crystal  case  theory  remark  isotropic ¹⁹³Ir hyperfine coupling a [MHz]
beta-silicon nitride  Ir_Si, charge 0, spin 1/2, about Cs symmetry, nucleus: Ir with 5 N at 1.86 to 2.49 Å, part of the defect and with the most spin  PBEsol on HSE06 geometries  transition-metal guests' couplings missed their lab check; much of the isotropic part may be the PAW potential's error; the PAW potential made test molecules' isotropic parts too large; the orbital term is left out, and may be large; the isotropic part lacks core polarization  -23.3